Nb2CN [P-3m1, trigonal] | DFT (LDA) | near-Fermi-level density of states (DOS, window half-width ≈ 0.4 eV): 0.405 states/eV per atom
TaNbNi2Si2 [Pmn2_1, orthorhombic], 8 GPa | r²SCAN+SOC | near-Fermi-level density of states (DOS, window half-width ≈ 0.4 eV): 0.546 states/eV per atom
Nb3WFe2 [P4/mmm, tetragonal], FM | vdW-DF-cx | near-Fermi-level density of states (DOS, window half-width ≈ 0.4 eV): 0.899 states/eV per atom | spin polarization ratio near the Fermi energy: 27.58 % | maximum site-projected spin moment: 1.287 μ_B
Ir4Rh4Zn4Al3Ge [P-42m] | DFT-PBEsol | near-Fermi-level density of states (DOS, window half-width ≈ 0.4 eV): 0.236 states/eV per atom
MoReS2Te2 [Imm2, orthorhombic], biaxially strained by +1.6% in the (001) plane, cell otherwise fixed | DFT-PBEsol | near-Fermi-level density of states (DOS, window half-width ≈ 0.4 eV): 0.440 states/eV per atom | E_strained − E_unstrained: 5.001 meV atom⁻¹ | average in-plane stress (tensile positive): 2.301 GPa
Ti6NbAl5 [Cmmm, orthorhombic], (010) in-plane biaxial strain of +0.8% | rMS-RPBEl | near-Fermi-level density of states (DOS, window half-width ≈ 0.4 eV): 0.816 states/eV per atom
MnS2 (manganese disulfide) [Fd-3m, cubic] | LDA (VWN) | near-Fermi-level density of states (DOS, window half-width ≈ 0.4 eV): 0.403 states/eV per atom | spin polarization ratio near the Fermi energy: -16.36 % | maximum site-projected spin moment: 2.761 μ_B [lab value: MnS2 (pyrite, Pa-3): ordered moment = 5 μB (for Mn)]
Ti4Ru2NiAl9 [P4mm, tetragonal] | DFT-PBEsol | near-Fermi-level density of states (DOS, window half-width ≈ 0.4 eV): 0.693 states/eV per atom | isotropic shear modulus μ (Hill approximation): 68.88 GPa | isotropic Young's modulus in the Voigt–Reuss–Hill (VRH) scheme: 177.4 GPa | elastic stiffness c11: 210.9 GPa | elastic stiffness c12: 94.18 GPa | elastic stiffness c13: 114.4 GPa